Calculated properties

## (101)-oriented alpha-cristobalite SiO2 with 4.9 Q3 Si-OH surface sites per nm², band of the rock of CH3 bonded to Si (mixed with the antisymmetric Si-C stretch of CH3 bonded to Si; the 2nd highest in wavenumber of 3 such; 2 modes per cell) at the reacting site before the step O-SiMe3* + Si2Cl6 → O-Si(SiCl3)Cl2* + SiMe3Cl (earlier: SiMe3(NMe2) binds at O-H and loses NMe2 as HNMe2; SiCl3 = trichlorosilyl), 1.6 nm² cell
r2SCAN+rVV10 results
remark: not checked against measurements
out-of-plane IR intensity per cell: 0.1 km/mol